Q: What does DFT (LDA) give for a Ta-for-Ti substitution (TaTi) in TiPtCu4 [F-43m, no. 216] (1 in 4) (remark: doubtful: it includes the strain energy of another functional's geometry)?
A: The substitutional energy is 0.48 eV.

Q: What does DFT (r2SCAN) give for a Ru-for-Si substitution (RuSi) in epsilon-FeSi [P213, no. 198] (1 in 16) (remark: doubtful: the cells may be in different spin or electronic states, so their differences needn't come from the stated change)?
A: The substitutional energy is 1.78 eV.

Q: What does TM give for a Sn-for-Zr substitution (SnZr) (3-fold site) in ZrMoCN [P3, no. 143] (1 in 9) (remark: doubtful: it includes the strain energy of another functional's geometry)?
A: The substitutional energy is 2.66 eV.

Q: What does DFT (r2SCAN) give for an As-for-Ta substitution (AsTa) in TaTe4 [C2/c, no. 15] (1 in 6)?
A: The substitutional energy is 2.44 eV.

Q: What does DFT (PBEsol) give for a Li-for-Mg substitution (LiMg) (4-fold site) in Mg6YAg4 [P-6m2, no. 187] (1 in 18)?
A: The substitutional energy is 0.07 eV.

Task: estimate the DFT (PBEsol) result for a Pd-for-Nb substitution (PdNb) in Sr2AlNbO6 [Fm-3m, no. 225] (1 in 4).
Answer: substitutional energy 10.03 eV

Task: estimate the hybrid DFT (HSE06) result for As substituting for Se in Cd3SeTe2 [Cc] (1 in 6).
Answer: substitutional energy 2.31 eV

Q: What does hybrid DFT (HSE06) give for a Mn-for-Mg substitution (MnMg) in MgRu2Ge2 [I4/mmm, no. 139] (1 in 5) (remark: doubtful: it includes the strain energy of another functional's geometry)?
A: The substitutional energy is 0.54 eV.

Q: What does DFT (PBEsol) give for a Nb-for-Zr substitution (NbZr) (next to 2 C and 4 N) in HfZrCN [P4mm, no. 99] (1 in 12)?
A: The substitutional energy is 1.29 eV.

Task: estimate the DFT (PBEsol) result for a Ni-for-Pt substitution (NiPt) in Mg5YPt [Cmcm, no. 63] (1 in 6).
Answer: substitutional energy 1.85 eV

Q: What does DFT (PBEsol) give for a Zn-for-Ga substitution (ZnGa) in Sc5Ru4Ga [P4/mmm, no. 123] (1 in 4) (remark: doubtful)?
A: The substitutional energy is 0.50 eV.

Q: What does rev-vdW-DF2 give for a La-for-Zr substitution (LaZr) (site 2 of 2) in ZrSnS3Se [P3m1, no. 156] (1 in 6)?
A: The substitutional energy is 0.19 eV.

Task: estimate the DFT (PBEsol) result for a Sn-for-Mo substitution (SnMo) in W3MoCrN5 [P3m1, no. 156] (1 in 4).
Answer: substitutional energy 3.51 eV

Task: estimate the r2SCAN+SOC result for Nb substituting for Ti in Ti2Ni2Ag [P4/mbm] (1 in 12).
Answer: substitutional energy 0.68 eV

Q: What does DFT (PBEsol) give for a Si-for-As substitution (SiAs) (next to 3 Ir and 6 Zr) in ZrIrAs [P31m, no. 157] (1 in 9)?
A: The substitutional energy is -0.77 eV.

Q: What does r2SCAN+rVV10 give for a Cd-for-Pb substitution (CdPb) in Ba3ScPb2O9 [P-3m1, no. 164] (1 in 4)?
A: The substitutional energy is 2.67 eV.

Q: What does MACE-MPA-0 (machine-learned potential) give for In substituting for Sn (site 2 of 3) in ZrMn6Sn6 [P6/mmm] (1 in 18)?
A: The substitutional energy is 0.38 eV.

Task: estimate the vdW-DF-C09 result for a Si-for-Al substitution (SiAl) in Ti4Al3 [Cmmm, no. 65] (1 in 12) (remark: doubtful: it includes the strain energy of another functional's geometry).
Answer: substitutional energy -0.73 eV

Q: What does hybrid DFT (HSE06) give for an In-for-Sn substitution (InSn) (site 2 of 2) in SrCa3Sn4O12 [Pm, no. 6] (1 in 8) (remark: doubtful: it includes the strain energy of another functional's geometry)?
A: The substitutional energy is 3.19 eV.

Q: What does r2SCAN+rVV10 give for Pd substituting for Cr in Cr3Si [Pm-3n] (1 in 24)?
A: The substitutional energy is 1.51 eV.

Q: What does DFT (r2SCAN) give for a Hf-for-Mo substitution (Hf_Mo) (8-fold site) in V4Mo3Co [P4/mmm, no. 123] (1 in 12) (remark: doubtful: it includes the strain energy of another functional's geometry)?
A: The substitutional energy is 0.84 eV.

Q: What does hybrid DFT (HSE06) give for a Pb-for-In substitution (PbIn) in Mg3In [P63/mmc, no. 194] (1 in 12) (remark: doubtful)?
A: The substitutional energy is 0.06 eV.

Task: estimate the WC result for Rh substituting for Ti in MoSi2-type Ti2Pd [I4/mmm] (1 in 18) (remark: doubtful: it includes the strain energy of another functional's geometry).
Answer: substitutional energy 0.04 eV

Task: estimate the DFT (PBEsol) result for a Ni-for-Si substitution (NiSi) in α-FeSi2 (1 in 16).
Answer: substitutional energy 0.49 eV